Computed values

[TASK] tin disulfide in I4₁/amd, tetragonal, Na_Sn, 1/8 substitution (remark: doubtful): calculated maximum bandgap in the neighbourhood of the Fermi energy = 1.126 eV [lab value: undoped SnS2 (CdI2 type, P-3m1): band gap 2.22 eV (single crystal, 300 K, indirect, allowed transitions, optical absorption)]
[PBE0] Pd2OCl2 in I41/amd, neutral Cl vacancy, 30-atom cell: calculated maximum bandgap in the neighbourhood of the Fermi energy = 1.929 eV, calculated occupied-unoccupied gap = 1.929 eV, net spin magnetic moment per cell = 1 μ_B, highest spin magnetic moment among all atomic sites = 0.272 μ_B
[MN15] Al2Te2ClI in Cm, neutral Cl vacancy, 36-atom cell: calculated maximum bandgap in the neighbourhood of the Fermi energy = 2.823 eV, calculated occupied-unoccupied gap = 2.823 eV, net spin magnetic moment per cell = 1 μ_B, highest spin magnetic moment among all atomic sites = 0.235 μ_B
[HSE] LaS2 in Pnma, Se substituting for S (site 2 of 3), 1 in 32: calculated maximum bandgap in the neighbourhood of the Fermi energy = 1.159 eV, calculated occupied-unoccupied gap = 1.159 eV